Crystal & Space group & Method & ΔE$_{Stokes}$(Ce³⁺) [eV] \\
\hline
strontium oxyorthosilicate (Sr$_{3}$SiO$_{5}$) & P4/ncc & r²SCAN+U ΔSCF & 0.46 \\